DFT results

| formula | space group | case | theory | remark | result |
|---|---|---|---|---|---|
| Li2InGaS4 | I-4 | - | r2SCAN meta-GGA | - | formation energy -1.18 eV per atom |
| ScZnAlO4 | R3m | - | PBEsol on HSE06 bands with spin–orbit coupling | - | electron mobility at 300 K (mean over directions) 161.9 cm²/(V s); electron mobility at 300 K (in the basal plane) 176.5 cm²/(V s); electron mobility at 300 K (along c) 132.7 cm²/(V s); electron mobility at 300 K (along the stress) 132.7 cm²/(V s); electron mobility at 300 K (across the stress, on average) 176.5 cm²/(V s) |
| TaRu5 | Cmmm | - | DFT (PBEsol) | - | density of states within about 0.2 eV of the Fermi level 0.989 states/eV per atom; shear modulus (Hill average) 148.3 GPa; Young's modulus (Hill average) 383.9 GPa; Poisson's ratio (Hill average) 0.294; longitudinal speed of sound in a polycrystal 6.138 km/s; transverse speed of sound in a polycrystal 3.314 km/s |
| Sc6AlGaSi4 | C2/m | +1.6% biaxial strain in the (001) plane, other dimensions held | r2SCAN meta-GGA | - | mean distance to the nearest neighbour 2.765 Å; shortest distance from Al to its first shell of neighbours 2.725 Å; longest distance from Al to its first shell of neighbours 2.844 Å |
| Cs2TeBr4I2 | I4/mmm | - | DFT (PBEsol) | - | transverse speed of sound in a polycrystal 1.133 km/s; elastic Debye temperature 111.3 K |
| trigonal YZr2N3 | P-3m1 | - | HSE06 hybrid DFT | - | density of states within about 0.2 eV of the Fermi level 0.217 states/eV per atom; shear modulus (Hill average) 165.0 GPa; Young's modulus (Hill average) 401.8 GPa; elastic constant C11 446.5 GPa; elastic constant C12 118.9 GPa; elastic constant C13 140.1 GPa |
| rhombohedral Pb2Zn3STe4 | R3m | - | DFT (PBEsol) | - | formation energy -0.28 eV per atom |
| cubic Sr2Si | Fm-3m | +1.6% biaxial strain in the (001) plane | GAM | - | energy relative to the unstrained cell 3.089 meV/atom; mean in-plane stress, positive in tension 1.123 GPa |
| monoclinic Mn2Fe2PdCo | P2/m | - | r2SCAN meta-GGA | - | density 8.037 g/cm³; mean distance to the nearest neighbour 2.586 Å; lattice constant a 4.691 Å; lattice constant b 2.685 Å; lattice constant c 6.349 Å; β of the conventional cell 90.68 ° |
| Ca10CuAg | I4/mmm | +2.4% biaxial strain in the (110) plane, other dimensions held | DFT-LDA | - | density of states within about 0.4 eV of the Fermi level 1.064 states/eV per atom; energy relative to the unstrained cell 7.031 meV/atom; mean in-plane stress, positive in tension 1.234 GPa |
| rhombohedral Pb2ScNbO6 | R-3 | - | DFT (PBEsol) | - | formation energy -2.36 eV per atom |
| tetragonal Ir2RhCu | I-4m2 | on the lattice of Ir2RhPt | DFT (PBEsol) | - | resistivity times mean free path, ρλ (in the basal plane) 5.548 10⁻¹⁶ Ω m²; resistivity times mean free path, ρλ (along c) 11.96 10⁻¹⁶ Ω m² |
| Sr3CaZn2 | P4/mmm | - | HSE06 hybrid DFT | - | volume 36.8 Å³ per atom |
| Ga4AlP2As3 | R3m | +3% biaxial strain in the (0001) plane | r2SCAN meta-GGA | - | lowest optical phonon at the zone centre (negative if imaginary) 49.14 cm⁻¹ |
| tetragonal Ba2Sc2Si2O | I4/mmm | - | r2SCAN meta-GGA | - | formation energy -1.43 eV per atom |
| tetragonal MnCoAl | P4/nmm | - | HSE06 hybrid DFT | doubtful | lowest optical phonon at the zone centre (negative if imaginary) 116.4 cm⁻¹ |